PET-MAD-S 1.6 (machine-learned potential) run on intermetallic TlAlBi2 (P4/mmm) finished: G_VRH = 8.33 GPa, Young's modulus (Voigt–Reuss–Hill average) = 22.96 GPa, stiffness matrix element C11 = 37.28 GPa, stiffness matrix element C12 = 25.07 GPa, stiffness matrix element C13 = 29.56 GPa, stiffness matrix element C33 = 43.87 GPa
GFN1-xTB (tight binding) run on iridium cobalt silicide (IrCo3Si4) (R3) (remark: without LO-TO splitting) finished: highest Γ-point phonon frequency = 388 cm⁻¹
PET-OMAD-S (machine-learned potential) run on Nb2SiC (P4/mmm) finished: formation energy per atom = -0.1 eV/atom
Tersoff (force field) run on SiGe (P3m1) finished: volume = 21 Å3/atom
HSE06 run on H2FeSeO5 (C2/c) finished: maximum spin magnetic moment on a single atom = 3.698 μB
PET-OMat-S (machine-learned potential) run on ZrAlN2 (P-3m1) finished: formation energy per atom = -1.2 eV/atom
PBE+D3(BJ) run on zirconium(IV) selenide (P-3m1), uniaxial [11-20] strain of -1.5% finished: lowest ω_opt(Γ) (< 0 if imaginary) = 101.1 cm⁻¹
SevenNet-l3i5 (machine-learned potential) run on Sc4In3N7 (C2/m) finished: bulk modulus = 187 GPa
SCAN run on Sn3SSe2 (P-3m1) (remark: doubtful: it includes the strain energy of another functional's geometry) finished: formation energy per atom = -0.4 eV/atom
PBE run on scandium indium nitride (Sc3InN4) (Pm-3m) finished: computed Eg^dir = 0.745 eV
optB88-vdW run on Zr2SSeTe2 (P3m1), +2% uniaxial deformation along [1-100], cell otherwise fixed (remark: doubtful) finished: density of states within about 0.2 eV of the Fermi energy = 0.159 states/eV per atom
PBEsol run on tungsten cobalt boride (W2CoB2) (Immm) finished: density of states within about 0.2 eV of the Fermi energy = 0.477 states/eV per atom
MS2 run on InGaSeTe (Cm), ε_biax = -1.5% in the (100) plane, all other strains zero finished: density of states within about 0.4 eV of the Fermi energy = 0.389 states/eV per atom
PBE run on intermetallic Ti3Ru2Al3 (Pmm2) finished: density of states within about 0.2 eV of the Fermi energy = 0.811 states/eV per atom, degree of spin polarisation around EF = -2.95 %, maximum spin magnetic moment on a single atom = 0.243 μB
PBEsol run on PbHgSSe (Pmm2), P = 1.5 GPa finished: volume = 24 Å3/atom
r²SCAN run on barium bismuth niobium oxide (Ba2BiNbO6) (Amm2) finished: formation energy per atom = -2.7 eV/atom